DFT results

At the PET-OMAD-S (machine-learned potential) level, the Ir-Cu compound IrCu7 in No. 123 shows a ΔHf of 0.06 eV atom⁻¹.
At the PET-OMAD-S (machine-learned potential) level, the titanium platinum lead silicide Ti4Pt4PbSi3 in No. 121 shows a bulk modulus B of 162 GPa.
According to PET-OMAD-S (machine-learned potential), the yttrium tin sulfide Y2SnS in No. 166 has a bulk modulus B of 76 GPa.
At the HSE06 level, WC-type ZrS shows a ΔHf of -1.86 eV atom⁻¹.
At the r2SCAN level, Lu5TlWO12 in P1 shows a mass density of 9.815 g/cm³, a mean nearest-neighbour distance of 2.055 Å, an a of 6.266 Å, a lattice parameter b of 6.389 Å, a c-axis lattice parameter of 6.398 Å and an average nearest-neighbor distance at the 7-coordinate Tl site of 2.423 Å.
According to GFN1-xTB (tight binding), the indium gallium phosphide InGa2P3 in No. 156 (-1.6% (0001) biaxial strain) has a mean atomic volume of 22.9 Å³ per atom.
According to LDA, Ta2Co in I4/mcm has a DOS near EF (about ±0.4 eV) of 0.941 states/eV per atom.
According to mBEEF, Ca4As2BrI in R-3m has a calculated Eg of 2.10 eV.
According to r2SCAN, the lanthanum lutetium yttrium oxide LaLuY2O6 in No. 6 (-0.5% strain applied along the [100] axis) has a frequency of the lowest Γ-point optical mode (negative values denote imaginary frequencies) of 81.84 cm-1, an average electronic part of the relative permittivity of 4.247 and a direction-averaged n(0) of 2.061.
According to HSE06, the lithium mercury phosphide Li4HgP2 in No. 166 has a calculated Eg of 1.06 eV.
At the HISS level, the Tm-In compound Tm2In in No. 194 (at 3 GPa) (remark: doubtful: the cells may be in different spin or electronic states, so their differences needn't come from the stated change) shows a total magnetic moment per atom of 0.92 μ_B/atom.
At the r2SCAN level, the scandium indium carbide Sc2In2C in No. 166 shows a mass density of 5.446 g/cm³, a mean nearest-neighbour distance of 2.503 Å, an a of 3.363 Å, a c-axis lattice parameter of 30.97 Å and an average nearest-neighbor distance at the 6-coordinate C site of 2.288 Å.
According to r2SCAN, the Ti-Au compound TiAu4 in No. 87 (+0.75% strain applied along the [100] axis) (remark: without LO-TO splitting) has a maximum zone-center phonon frequency (no LO-TO splitting) of 203 cm-1.
At the SevenNet-l3i5 (machine-learned potential) level, the V-Ru compound VRu3 in No. 194 shows a frequency of the lowest Γ-point optical mode (negative values denote imaginary frequencies) of -34.98 cm-1.
According to r2SCAN, Ca2BN2Cl in R-3m has an a of 3.824 Å, a c-axis lattice parameter of 25.06 Å, a mass density of 2.424 g/cm³ and a mean nearest-neighbour distance of 1.953 Å. Measurements on Ca2BN2Cl (orthorhombic) find a density of 2.5 g/cm³ (from X-ray cell).
At the r²SCAN+SOC level, Na3La3S3Te2Se in Cm shows a ΔHf of -1.95 eV atom⁻¹.
According to vdW-DF3-opt1, HfZrVN3 in P-6m2 (remark: doubtful: it includes the strain energy of another functional's geometry) has a ΔHf of -1.63 eV atom⁻¹.
According to r²SCAN-L, the Mg-Ni-Rh compound Mg4NiRh in No. 65 has a DOS near EF (about ±0.2 eV) of 0.403 states/eV per atom.
At the HSE06 level, NiCu2Al in F-43m shows an elastic stiffness coefficient c44 of 109.1 GPa and a Poisson's ratio from the Hill-averaged bulk and shear moduli of 0.374.
According to LDA (VWN), the scandium indium nitride ScInN2 in No. 166 has a direction-averaged hole mass mh (harmonic mean) of 0.404 mₑ.
According to HISS, ScAgAl in Amm2 has a DOS near EF (about ±0.4 eV) of 0.468 states/eV per atom.
At the AM05 level, AlGa2P2Sb in No. 8 shows a mean atomic volume of 22.8 Å³ per atom.
At the r2SCAN level, Lu2Pt2Al in Immm (on the lattice of Lu2Ni2Al) (remark: without LO-TO splitting) shows a maximum zone-center phonon frequency (no LO-TO splitting) of 433 cm-1.
At the LDA level, chalcopyrite CuAlSe2 in I-42d shows a ΔHf of -0.57 eV atom⁻¹.
At the r²SCAN+D3(BJ) level, Sr2GeI6 in No. 166 shows a ΔHf of -1.63 eV atom⁻¹.
According to CAM-B3LYP, the cadmium mercury zinc selenide CdHg2Zn2Se5 in No. 119 (-2% (001) biaxial strain) has a mean atomic volume of 26.4 Å³ per atom.
According to PBEsol, LiRu2B2 in P4/mbm (remark: without LO-TO splitting) has a maximum zone-center phonon frequency (no LO-TO splitting) of 743 cm-1.
According to r2SCAN, the Y-Pt-Zn compound Y3PtZn2 in No. 164 has a mean atomic volume of 22.0 Å³ per atom.
According to r2SCAN, the indium gallium aluminum nitride InGaAlN3 in No. 156 (remark: without LO-TO splitting) has a maximum zone-center phonon frequency (no LO-TO splitting) of 764 cm-1.
At the r²SCAN+rVV10 level, the Ag-Ni-In compound AgNi2In in No. 194 shows a mean atomic volume of 14.9 Å³ per atom.
According to LDA, BCl in No. 137 (at 0.5 GPa) has a frequency of the lowest Γ-point optical mode (negative values denote imaginary frequencies) of -35.73 cm-1.
At the r2SCAN level, double perovskite Sr2AlNbO6 (+0.5% (110) biaxial strain) shows a ΔE vs. the undeformed cell of 0.707 meV per atom and an average in-plane stress (σxx + σyy)/2 (tensile > 0) of 1.903 GPa.